the nickel fluoride Ni2F7 [#74] was studied in r²SCAN+U, where its largest atomic moment equals 1.27 μB, its magnetisation equals 0.11 T and its size of the spin polarisation at Fermi level equals 100 %.
Within r2SCAN, 6H-SiC [P63mc] is found to have a shear modulus of 203 GPa and a Young's modulus of 469 GPa. In experiments on it, the shear modulus is 183 GPa (α (mainly 6H), ceramic, pressureless sintered with B, residual graphite, density 3.163 g/cm3, ultrasonic wave speeds) and the Young's modulus is 410 GPa (α (mainly 6H), ceramic, 99.3% dense, sintered with 3700 ppm B, minor graphite).
HfZr5Ir3 [Fmmm] (compare: mixture) was studied in RPBE against the same mixture, where its energy in RPBE above the mixture of its competing phases equals 28 meV per atom.
lithium orthotitanate [#63] was studied in G0W0 from HSE06, where its least direct gap by G0W0 from HSE06 equals 8.18 eV and its excess of the least direct gap over the band gap by G0W0 from HSE06 equals 0.02 eV.